Simulation summary

gas-phase oxidative addition MoCp2 + Si2H6 → Mo(SiH3)2Cp2 by PBE0-D3(BJ)//ωB97X-D3(BJ) (remark: the same calculation in ωB97M-V missed its lab check on activation energies) => activation enthalpy at 298 K (from separated reactants, triplet path) 29.6 kJ/mol
dissociative electron capture by gaseous SFBr to give SF + Br⁻ by CCSD(T)//ωB97X-D3(BJ) (remark: not checked against measurements) => thermochemical threshold energy at 0 K -1.03 eV
corundum-type gallium oxide, C_{O}, charge +4, C relaxed off the site, like an interstitial beside a vacancy, no free-carrier scattering, 1e20 defects/cm³, averaged over directions by PBEsol (partly with r2SCAN force constants) + T-matrix and Boltzmann transport (remark: the same calculation in r2SCAN missed its lab check on dopants that give free carriers; the defect's scattering is probably a little low) => lattice thermal conductivity at 300 K (free paths limited by boundaries to 20 nm) 4.16 W/(m K), lattice thermal conductivity at 300 K (free paths limited by boundaries to 100 nm) 5.46 W/(m K), lattice thermal conductivity at 300 K (free paths limited by boundaries to 1000 nm) 7.39 W/(m K)
the Σ13 (510)[001] symmetric tilt grain boundary in diamond-cubic Si by PBEsol (remark: not checked against measurements; a lower structure may exist) => work of separation 2.68 J/m²
180° wall between polar domains on the (213̄0) plane of wurtzite ZnO, an IDB* with a kink every 2½ cells, whose step moves those kinks by r2SCAN (remark: not checked against measurements) => wall energy 189 mJ/m², barrier for the whole wall to move one step 87.4 mJ/m², change in polarization across the wall 169.3 μC/cm²
bilayer of WSSe (S-W-Se from the bottom) on MoSSe (S-Mo-Se from the bottom) in AbA BcB stacking, sites lettered from the bottom, anions in capitals, strained to a common lattice by optB86b-vdW (remark: not checked against measurements) => computed band gap 1.16 eV
O⁻ formation from gaseous CrOF₃ by electron-induced ion-pair dissociation, leaving CrF₃⁺ by PBE0-D3(BJ)//ωB97X-D3(BJ) (remark: not checked against measurements) => thermochemical threshold energy at 0 K 13.53 eV
gaseous BO(OH)⁺, doublet, cation of: hydroxooxoboron by ωB97X-D3(BJ) => Hirshfeld charge on the B atom 0.70 e, Hirshfeld charge on the lone O on the central B 0.07 e, Hirshfeld charge on the hydroxo ligand 0.23 e, Hirshfeld spin population on the B atom 0.06, Hirshfeld spin population on the lone O on the central B 0.86, Hirshfeld spin population on the hydroxo ligand 0.08
bare Ru(0001) slab, reaction [C4H9S]* + HfI4 → I* + [C4H9S]HfI3 at a full inhibitor layer of butanethiol (bound by BuSH → C4H9S* + ½ H2; 5.7 per nm²), 1.57 nm² cell by rev-vdW-DF2//r2SCAN+rVV10 (remark: not checked against measurements; the separated products may be too high) => reaction energy (from the separated reactants to the separated products) 0.19 eV
single Cr adatom on free-standing graphene with a divacancy whose reconstruction gives three five-membered and three seven-membered rings by RPBE on r2SCAN+rVV10 geometries (remark: the same calculation in r2SCAN+rVV10 missed its lab check) => binding energy (at its deepest site, against the free atom, positive if bound) 1.08 eV, energy relative to the free atom (at the transition state for passing through) 2.08 eV, energy relative to an adatom on the pristine sheet (at its deepest site) -1.12 eV, energy relative to an adatom on the pristine sheet (at the transition state for passing through) 2.04 eV
decomposition of adsorbed SiH₃I to adsorbed SiH₂I and adsorbed H on silicon-terminated TiSi(210) (indexed with b < c < a) by RPBE//rev-vdW-DF2 (remark: not checked against measurements) => reaction energy (each species adsorbed separately) 0.06 eV
TaC in Fm-3m, Li migration by the vacancy mechanism, on Ta's site, paired with a vacancy of Ta, rich limits set by the pure elements or spontaneous vacancies, ignoring other compounds by r2SCAN (remark: this method missed its lab check; the lowest pair isn't fully relaxed; may not be converged with the cell's size; diffusion in real samples may be far faster) => activation energy of diffusion with equilibrium vacancies (Ta-rich) 7.51 eV, activation energy of diffusion with equilibrium vacancies (C-rich) 6.88 eV
gas-phase reaction Al(CH3)3 + Si(OCH3)(OSiH3)3 → Al(CH3O)(CH3)2 + Si(CH3)(OSiH3)3, second reactant: a molecular model of a methoxy group; surface modeled: silica by ωB97M-V//ωB97X-D3(BJ) (remark: not checked against measurements) => activation enthalpy at 298 K (from separated reactants, singlet path) 13.1 kJ/mol
amorphous Al₂O₃ surface bearing 7.2 OH groups per nm², reaction MoCl5 → MoCl4* + Cl* at a full inhibitor layer of (dimethylamino)dimethyl(octyl)silane (bound by SiMe2(nOct)(NMe2) + H* → SiC10H23* + C2H7N; 2.7 per nm²), less one molecule per cell,, 1.11 nm² cell by rev-vdW-DF2//r2SCAN+rVV10 (remark: not checked against measurements; energies may be too low, as the slab itself rearranged; in the adsorbed product the ligand only bridges to the surface; one patch of a glass that a learned potential made; the slab has a lower form) => reaction energy (from the separated reactants to the adsorbed products) -0.75 eV
binding of neutral C₆H₈O₇ to [Ti(OH)₄(H₂O)₂] in water yielding [Ti(C₆H₅O₇)(OH)(H₂O)₂] and 3 H₂O, ligand, in any protonation state: citrate by LC-ωPBE-D3(BJ)/SMD//B3LYP-D4 with no outer waters (remark: not checked against measurements, and ωB97M-V/SMD's mean absolute error on binding constants is 8.1 log units) => log10 of the equilibrium constant at 25 °C 15.0
neutral W atom interacting with a neutral Ir atom in vacuum, lowest electronic state found, classical scattering by the repulsive part of the potential, by centre-of-mass energy by scalar-relativistic PBE0 (remark: not checked against measurements) => momentum-transfer cross section (at 100 eV) 5.11 Å², momentum-transfer cross section (at 300 eV) 3.54 Å², momentum-transfer cross section (at 1000 eV) 2.17 Å², momentum-transfer cross section (at 3000 eV) 1.29 Å²
β-silicon nitride in P6₃/m, Nᵢ, net spin 1 μB at charge -2 and 0 μB at charge -3, in a metastable form at charge -3 by r2SCAN (remark: one charge is never the lowest (negative U); such values missed their lab check) => relaxation energy (charge -2, from the geometry of charge -3) 1.42 eV, relaxation energy (charge -3, from the geometry of charge -2) 2.10 eV
monoclinic HfO2 in P21/c, interstitial O, charge -1, spin 1/2, about C1 symmetry, nucleus: Hf with 8 O at 2.06 to 2.31 Å, 2.1 Å from the atom with the most spin by PBEsol on HSE06 geometries (remark: this charge is never the stable one; the isotropic part lacks core polarization) => isotropic ¹⁷⁷Hf hyperfine coupling a -20.9 MHz, axial ¹⁷⁷Hf hyperfine coupling b (A∥ = a + 2b) -0.49 MHz
reaction Co(tmeda)* → Co* + tmeda* on Si-terminated CoSi2(111) precovered with 16.1 Si per nm², 1.12 nm² cell, tmeda: tetramethylethylenediamine by rev-vdW-DF2 => Co-N distance in the transition state (breaking bond) 3.14 Å, magnitude of the transition state's imaginary frequency (rigid slab) 58 cm-1, net Bader charge on the adsorbate in the transition state -0.58 e, zero-point correction to the forward barrier -0.10 eV
magnesium oxide, Liᵢ, charge +1, no free-carrier scattering, 1e20 defects/cm³ by PBEsol (partly with r2SCAN force constants) + T-matrix and Boltzmann transport (remark: the same calculation in r2SCAN missed its lab check on dopants that give free carriers; the defect's scattering is probably a little low) => lattice thermal conductivity at 300 K (free paths limited by boundaries to 20 nm) 16.2 W/(m K), lattice thermal conductivity at 300 K (free paths limited by boundaries to 100 nm) 25.1 W/(m K), lattice thermal conductivity at 300 K (free paths limited by boundaries to 1000 nm) 33.9 W/(m K)
WCoP in Pnma, r2SCAN structure, axes b < a < c by LAK => mean Fermi velocity 3.07 ×10⁵ m/s
the reaction RhCl(PF3)* → RhCl* + PF3* on Rh(111) precovered with 6.0 N per nm², 1.01 nm² cell by RPBE//rev-vdW-DF2 (remark: this method puts whole depositions too far uphill; the layer rearranges into a lower form than its reference; the layer has a lower arrangement that the search missed) => reaction energy (each species adsorbed separately) 0.17 eV
gaseous B(OMe)⁺, doublet, cation of: methoxoboron by ωB97X-D3(BJ) => zero-point energy 1.205 eV, lowest harmonic wavenumber 174 cm-1, highest harmonic wavenumber 3248 cm-1
reaction Ti(C2H4)CpCl2* → TiCpCl2* + C2H4* on Al-terminated Al3Ti(110) by rev-vdW-DF2 => Ti-C distance in the transition state (breaking bond) 3.01 Å, magnitude of the transition state's imaginary frequency (rigid slab) 52 cm-1, net Bader charge on the adsorbate in the transition state -0.67 e, zero-point correction to the forward barrier 0.08 eV